Simulation summary

Formula  System  Theory  Remark  ΔBE(Al 2p3/2) vs. the substrate peak [eV]
bare, unpassivated (0001) surface of the α polymorph of Al2O3  surface Al atom (bonded to 5 O; 0.7 Å below the adsorbate-free surface's top heavy atom) beside reacted GaMe3 (split into CH3Ga (on O) and 2 × CH3 (on Al)), surface concentration Γ = 0.73 nm⁻²  HSE06 ΔSCF on r2SCAN+rVV10 geometries  its lab check passed, but had no case like this; other products may be lower  -0.04